When Mn on Ga's site next to P on N's site in wurtzite GaN (space group P63mc) (charge 0, spin 2, about C3v symmetry, nucleus: P with 1 Mn at 2.24 Å and 3 Ga at 2.24 Å, part of the defect, 2.24 Å from the atom with the most spin) is calculated with PBEsol on HSE06 geometries (remark: the isotropic part lacks core polarization; in a test radical the isotropic part was over 25% off the all-electron value), the ³¹P Fermi contact hyperfine constant is -41.6 MHz and the b(³¹P) (A∥ = a + 2b) is -11.0 MHz. When an O atom (bonded to 1 H at 0.97 Å and 2 Hf at 2.09 to 2.22 Å; bonded to the added H; 6.0 Å into the amorphous HfO2 from the interface) at an O vacancy with added 2 H (charge +4; 5.3 Å into the amorphous HfO2 from the interface) in a stack of a-HfO2-coated a-InGaZnO4 is calculated with HSE (remark: one small model of the interface; includes a wider rearrangement of the stack; the passivant doesn't stay bonded at the defect), the q_O (IAO, ground state) is -0.76 e. When a pair made of substitutional Zr on the In site and substitutional Mg on the In site in bixbyite In2O3 (charge +1, spin 1/2, on the In site with 6 O at a mean 2.18 Å and the In site with 6 O at a mean 2.19 Å, about C1 symmetry, nucleus: O with 1 Mg at 2.19 Å and 2 In at 2.19 to 2.29 Å, with the most spin) is calculated with HSE, the isotropic ¹⁷O hyperfine constant A_iso is -43.4 MHz, the ¹⁷O anisotropic HFCC A_aniso (A∥ = A_iso + 2A_aniso) is -117 MHz, the nuclear quadrupole coupling constant of ¹⁷O is -13.7 MHz, the quadrupolar asymmetry parameter ηQ is 0.15, the N↑ − N↓ in the atom's Voronoi cell is 0.784 electrons and the integrated s spin density inside the atomic PAW sphere is 0.011 electrons. When a pair made of substitutional Ti on the Al site and substitutional Ca on the Al site in wurtzite AlN (charge +1, spin 1/2, about C1 symmetry, nucleus: Ti with 4 N at 1.85 to 1.93 Å, part of the defect, 4.76 Å from the atom with the most spin) is calculated with PBEsol on HSE06 geometries (remark: not checked against measurements; the sign means little, as η is near 1), the e²qQ/h of ⁴⁷Ti is -19.2 MHz. When an In atom (bonded to 6 O; to 5 O without the defect; 3.97 Å from the defect) at an O vacancy (charge 0; the missing O was bonded to 1 In and 2 Ga; nearest metals Ga at 1.5 Å, Ga at 1.7 Å, In at 2.7 Å, Ga at 3.3 Å and Zn at 3.6 Å) in amorphous indium gallium zinc oxide with an atomic ratio of In:Ga:Zn = 3:2:1 is calculated with LAK on r²SCAN geometries (remark: such values missed their lab check, which had only other elements; a learned potential made the glass), the ¹¹⁵In C_Q is 230 MHz. We ran r²SCAN+rVV10 on the band of the O-H stretch of OH bonded to Si (one mode per cell) at the reacting site after the step O-H* + O-HfI3* → (O)2HfI2* + HI (earlier: HfI4 binds at O-H and loses I as HI) on OH-terminated amorphous SiO2 (4.1 OH nm⁻²) (cell covering 1.5 square nanometres) (remark: not checked against measurements; one small patch, and a learned potential made the glass; the product may have lower forms) and found that its per-cell infrared absorption intensity for light polarized normal to the surface is 14 km/mol. When the aqueous cleavage of the Si-Si bond of Si(OH)-Si at a corner of a ten-atom cage cut from silicon and capped with H, as on a (111) face (a cluster model of silicon) by acid hydrolysis with H3O⁺ (direct mechanism with no adduct intermediate, 3 additional explicit waters, etchant concentration 1 mol/L) is calculated with PBE0-D3(BJ)/SMD//B3LYP-D4 (remark: this method missed its lab check; probably too high, as the hydronium must stay beside the bond), the overall free-energy barrier ΔG‡ (25 °C, largest climb from the reactants or any earlier minimum) is 155.7 kJ mol⁻¹ and the decadic logarithm of the Eyring–Polanyi rate per bond in s⁻¹ at 25 °C with etchant at 1 mol dm⁻³ is -14.5. When a vacancy of O next to a vacancy of O in theta-Al2O3 (space group C2/m) (charge -1, spin 1/2, on the O site with 3 Al at a mean 1.83 Å and the O site with 3 Al at a mean 1.79 Å, about C1 symmetry, nucleus: Al with 6 O at 1.84 to 2.04 Å, 5.28 Å from the atom with the most spin) is calculated with r²SCAN on HSE06 geometries, the ²⁷Al quadrupolar coupling constant is 3.25 MHz and the N↑ − N↓ in the atom's Voronoi cell is 0.007 electrons.